Computed values

Task: estimate the rSCAN result for an ultrathin sheet of PtS₂ (platinum sulfide) (+2.4% in-plane biaxial strain).
Answer: IP 6.68 eV

Q: What does GGA-PBEsol give for an ultrathin sheet of PbCl₂ (lead chloride)?
A: The IP is 7.23 eV.